Within GGA-PBEsol, Pd8IrCoNb2 (space group P-4m2, #115) is found to have a V/N of 15.2 Å3/atom.
Within r²SCAN, AlGaBAs3 (space group Cm, #8) is found to have a formation energy per atom of -0.27 eV/atom.
Within GGA-PBEsol, Ni5Zn (space group Cmmm, #65) (ε_[100] = +1.5%, uniaxial) is found to have a cell parameter a of 3.555 Å, a b-axis length of 10.43 Å, a unit-cell parameter c of 3.477 Å, a mass density of 9.246 g cm⁻³, a ⟨d_NN⟩ of 2.440 Å and a shortest Ni–X distance (X in the first shell) of 2.422 Å.
Within GGA-PBEsol, Co7Cr (space group P4/mmm, #123) (+3% isotropic strain within the (001) plane) (remark: doubtful) is found to have a V/N of 10.6 Å3/atom.
Within GGA-PBEsol, WCuRbO4 (space group I-4, #82) is found to have a V/N of 18.5 Å3/atom.
Within r²SCAN, NbTaVN3 (space group P3m1, #156) is found to have a formation energy per atom of -1.09 eV/atom.
Fe5Al4Si (space group P4/mmm) was studied in PET-OMat-S (machine-learned potential), where its V/N equals 11.6 Å3/atom.
PbZrN2 (space group R-3m) was studied in AM05, where its V/N equals 14.5 Å3/atom.